- BaCaZn3 (Cmcm, #63): DFT-r2SCAN Ba 5p electron count per atom (filled states) 6.0, DOS-weighted average of E − EF over occupied Ba 5p states -13.89 eV, Zn 3d electron count per atom (filled states) 10, DOS-weighted average of E − EF over occupied Zn 3d states -7.38 eV
- Ca2Sc2Sn2O (I4/mmm, #139): DFT-r2SCAN O 2p electron count per atom (filled states) 5.1, DOS-weighted average of E − EF over occupied O 2p states -5.79 eV
- YbMg2Bi2 (P-3m1, #164): r²SCAN+rVV10 Yb 5d electron count per atom (filled states) 1.6, Yb 4f electron count per atom (filled states) 13.9, DOS-weighted average of E − EF over occupied Yb 4f states -0.27 eV, Bi 6s electron count per atom (filled states) 1.7, DOS-weighted average of E − EF over occupied Bi 6s states -11.73 eV, Bi 6p electron count per atom (filled states) 4.5
- Rb2Au2PaTe4 (C2/m, #12): r²SCAN+rVV10 Rb 4p electron count per atom (filled states) 6.0, band center ε_4p − E_VBM of occupied Rb states -11.89 eV, Au 5d electron count per atom (filled states) 9.7, band center ε_5d − E_VBM of occupied Au states -4.59 eV, Pa 6d electron count per atom (filled states) 2.7, Pa 5f electron count per atom (filled states) 1.9
- K3Ce2ThSe6 (C2/m, #12): r²SCAN+rVV10 Th 5f electron count per atom (filled states) 0.6, DOS-weighted average of E − EF over occupied Th 5f states -3.39 eV, Se 4p electron count per atom (filled states) 4.8, DOS-weighted average of E − EF over occupied Se 4p states -3.92 eV
- Rb2PbP2O7 (C2/c, #15): DFT-r2SCAN P 3p electron count per atom (filled states) 1.1, band center ε_3p − E_VBM of occupied P states -5.10 eV, O 2p electron count per atom (filled states) 5.1, band center ε_2p − E_VBM of occupied O states -2.77 eV
- Ba5Os2O9Br2 (P6_3/mmc, #194): DFT-r2SCAN Ba 5p electron count per atom (filled states) 5.9, band center ε_5p − E_VBM of occupied Ba states -12.28 eV, Os 5d electron count per atom (filled states) 5.3, band center ε_5d − E_VBM of occupied Os states -4.51 eV, O 2p electron count per atom (filled states) 5.0, band center ε_2p − E_VBM of occupied O states -3.40 eV
- Sc2Ni2Rh4B (I4/mmm, #139): DFT-r2SCAN Sc 3d electron count per atom (filled states) 1.8, DOS-weighted average of E − EF over occupied Sc 3d states -2.41 eV, Ni 3d electron count per atom (filled states) 8.8, DOS-weighted average of E − EF over occupied Ni 3d states -1.89 eV, Rh 4d electron count per atom (filled states) 8.3, DOS-weighted average of E − EF over occupied Rh 4d states -2.65 eV
- BaB2S3O13 (Pnma): DFT-r2SCAN O 2p electron count per atom (filled states) 4.9, band center ε_2p − E_VBM of occupied O states -3.04 eV
- MoO2Br2 (Pmm2): r²SCAN+rVV10 Mo 4d electron count per atom (filled states) 3.6, band center ε_4d − E_VBM of occupied Mo states -4.67 eV, O 2p electron count per atom (filled states) 4.6, band center ε_2p − E_VBM of occupied O states -4.12 eV, Br 4p electron count per atom (filled states) 5.2, band center ε_4p − E_VBM of occupied Br states -1.47 eV
- Cs2LaGdS4 (P-3m1, #164): r²SCAN+rVV10 Gd 4f electron count per atom (filled states) 7.1, band center ε_4f − E_VBM of occupied Gd states -3.79 eV, S 3p electron count per atom (filled states) 4.9, band center ε_3p − E_VBM of occupied S states -1.09 eV
- Cs3YTh2Se6 (C2/m): r²SCAN+rVV10 Cs 5p electron count per atom (filled states) 6.0, DOS-weighted average of E − EF over occupied Cs 5p states -10.53 eV, Y 4d electron count per atom (filled states) 1.9, Th 6d electron count per atom (filled states) 2.5, Th 5f electron count per atom (filled states) 0.5, DOS-weighted average of E − EF over occupied Th 5f states -3.33 eV
- C6H8Br2O2S (P-1, #2): r²SCAN+rVV10 S 3p electron count per atom (filled states) 1.7, band center ε_3p − E_VBM of occupied S states -6.33 eV, Br 4p electron count per atom (filled states) 5.1, band center ε_4p − E_VBM of occupied Br states -1.48 eV
- BaNiZnGa2 (P4/mmm): DFT-r2SCAN Ba 5p electron count per atom (filled states) 5.9, DOS-weighted average of E − EF over occupied Ba 5p states -13.68 eV, Ni 3d electron count per atom (filled states) 8.9, DOS-weighted average of E − EF over occupied Ni 3d states -2.67 eV, Zn 3d electron count per atom (filled states) 10, DOS-weighted average of E − EF over occupied Zn 3d states -7.51 eV
- BeZrTe (Cmmm): r²SCAN+rVV10 Zr 4d electron count per atom (filled states) 3.0, DOS-weighted average of E − EF over occupied Zr 4d states -2.25 eV, Te 5s electron count per atom (filled states) 1.7, DOS-weighted average of E − EF over occupied Te 5s states -11.74 eV, Te 5p electron count per atom (filled states) 4.2, DOS-weighted average of E − EF over occupied Te 5p states -3.48 eV
- MnSnO4 (I-4m2, #119): r²SCAN+U O 2p electron count per atom (filled states) 5.0, DOS-weighted average of E − EF over occupied O 2p states -2.78 eV
- K2Li2GeO4 (P-1): DFT-r2SCAN K 3p electron count per atom (filled states) 6.0, band center ε_3p − E_VBM of occupied K states -12.07 eV, Ge 4s electron count per atom (filled states) 0.6, band center ε_4s − E_VBM of occupied Ge states -5.91 eV, Ge 4p electron count per atom (filled states) 1.0, band center ε_4p − E_VBM of occupied Ge states -3.08 eV
- BiMgPtO6 (P4_2nm, #102): DFT-r2SCAN Bi 6s electron count per atom (filled states) 1.1, DOS-weighted average of E − EF over occupied Bi 6s states -9.50 eV, Bi 6p electron count per atom (filled states) 1.1, DOS-weighted average of E − EF over occupied Bi 6p states -4.78 eV, Pt 5d electron count per atom (filled states) 7.3, DOS-weighted average of E − EF over occupied Pt 5d states -4.66 eV
- C6H12ClCuNO5 (Cc, #9): r²SCAN+rVV10 C 2p electron count per atom (filled states) 2.5, band center ε_2p − E_VBM of occupied C states -5.70 eV, O 2p electron count per atom (filled states) 4.7, band center ε_2p − E_VBM of occupied O states -4.22 eV, Cl 3p electron count per atom (filled states) 5.6, band center ε_3p − E_VBM of occupied Cl states -1.93 eV
- ScZn2Ge2 (Cmcm, #63): DFT-r2SCAN Sc 3d electron count per atom (filled states) 2.1, DOS-weighted average of E − EF over occupied Sc 3d states -2.19 eV, Zn 3d electron count per atom (filled states) 10, DOS-weighted average of E − EF over occupied Zn 3d states -8.02 eV, Ge 4s electron count per atom (filled states) 1.5, DOS-weighted average of E − EF over occupied Ge 4s states -8.49 eV
- CePdZn (P-62m, #189): DFT-r2SCAN Ce 5d electron count per atom (filled states) 2.4, DOS-weighted average of E − EF over occupied Ce 5d states -2.26 eV, Ce 4f electron count per atom (filled states) 1.2, DOS-weighted average of E − EF over occupied Ce 4f states -0.29 eV, Pd 4d electron count per atom (filled states) 9.3, DOS-weighted average of E − EF over occupied Pd 4d states -3.52 eV
- CsBaAcCl6 (P-31c, #163): r²SCAN+rVV10 Cs 5p electron count per atom (filled states) 6.0, band center ε_5p − E_VBM of occupied Cs states -5.45 eV, Ba 5p electron count per atom (filled states) 6.0, band center ε_5p − E_VBM of occupied Ba states -10.10 eV, Ac 6d electron count per atom (filled states) 1.6, Ac 5f electron count per atom (filled states) 0.5
- CaAgAuGa2 (Imm2, #44): DFT-r2SCAN Ag 4d electron count per atom (filled states) 9.8, DOS-weighted average of E − EF over occupied Ag 4d states -5.17 eV, Au 5d electron count per atom (filled states) 9.7, DOS-weighted average of E − EF over occupied Au 5d states -4.97 eV, Ga 4s electron count per atom (filled states) 1.3, DOS-weighted average of E − EF over occupied Ga 4s states -6.48 eV
- ErZnSn2 (P4/nmm, #129): DFT-r2SCAN Er 5d electron count per atom (filled states) 2.5, DOS-weighted average of E − EF over occupied Er 5d states -2.45 eV, Zn 3d electron count per atom (filled states) 10, DOS-weighted average of E − EF over occupied Zn 3d states -7.79 eV, Sn 5s electron count per atom (filled states) 1.5, DOS-weighted average of E − EF over occupied Sn 5s states -7.42 eV